Computed values

Formula & Space group & Functional & Total density of states (TDOS) at E$_{F}$ [states/eV per atom] \\
\hline
TiSSe & P3m1 & r²SCAN+rVV10 & 0.124 \\